DFT (r2SCAN) gives KC2O2N7 (P2_1/c, #14) a potassium electric field gradient (Vzz) of -1.06 ×10²¹ V/m², a potassium electric field gradient (EFG) asymmetry parameter of 0.36, a magnitude of CQ(K) of 1.54 MHz and a highest ν_NQR(K) of 0.789 MHz.

r2SCAN+rVV10 gives Ca4As2Te (Fd-3m, #227) a magnitude of CQ(As) of 28.4 MHz, a highest ν_NQR(As) of 14.2 MHz and a tellurium electric field gradient (Vzz) of 0.00 ×10²¹ V/m².